Computed values

At the HSE06+D3 level, Au$_{2}$C$_{2}$N$_{2}$OS (Pm, monoclinic) (+2% biaxial strain in the (001) plane) shows a distance from sulfur to the furthest atom in its first coordination sphere of 1.555 Å.
According to r²SCAN+D3(BJ), S$_{2}$Se$_{4}$Sn$_{3}$ (Cm, monoclinic) (+0.5% biaxial strain in the (001) plane) has a distance from sulfur to the furthest atom in its first coordination sphere of 2.617 Å and a strain component in the direction normal to (001) of -0.361 %.
According to r²SCAN+D3(BJ), orthorhombic S$_{2}$Si (Ibam, orthorhombic) (-2.25% uniaxial strain along [010]) has a distance from sulfur to the furthest atom in its first coordination sphere of 2.129 Å.